Q: What does r2SCAN+SOC give for substitutional Ag on the Mg site in rhombohedral Sr-Ca-Mg-Au compound SrCa2MgAu4 [R-3m] (1/4 substitution)?
A: The density of states within about 0.4 eV of the Fermi energy is 0.454 states/eV per atom.

Task: estimate the r2SCAN meta-GGA result for neutral antisite Cu on the Ni sublattice in hexagonal Ni-Cu compound NiCu [P63/mmc] (supercell of 36 atoms) (remark: doubtful).
Answer: density of states within about 0.4 eV of the Fermi energy 0.934 states/eV per atom and net spin magnetization integrated over the cell 4.943 Bohr magnetons

Task: estimate the MS-PBEl result for a neutral Fe vacancy in MgFeIr2 [Fm-3m] (32-atom cell).
Answer: density of states within about 0.4 eV of the Fermi energy 0.691 states/eV per atom, spin polarisation near the Fermi level 39.36 %, net spin magnetization integrated over the cell 27.48 Bohr magnetons and maximum atom-resolved spin moment 3.231 Bohr magnetons

Q: What does GGA-PBEsol give for monoclinic Ca-Pt-Au compound CaPt4Au8 [C2/m]?
A: The density of states within about 0.4 eV of the Fermi energy is 0.471 states/eV per atom.

Q: What does r2SCAN+SOC give for neutral interstitial B in orthorhombic Zr-Ir-Ga compound ZrIrGa2 [Cmcm] (supercell of 32 atoms)?
A: The density of states within about 0.4 eV of the Fermi energy is 0.365 states/eV per atom.

Q: What does r2SCAN meta-GGA give for a neutral Bi vacancy (site 2 of 3) in Cs4TlBi3 [Pmm2] (32-atom cell)?
A: The density of states within about 0.4 eV of the Fermi energy is 0.480 states/eV per atom.

Task: estimate the HISS result for Te substituting for S in NbMoSSe3 [Pmm2] (1 in 4).
Answer: density of states within about 0.4 eV of the Fermi energy 0.246 states/eV per atom

Task: estimate the HISS result for 1T-ZrTe2 [P-3m1].
Answer: density of states within about 0.4 eV of the Fermi energy 0.120 states/eV per atom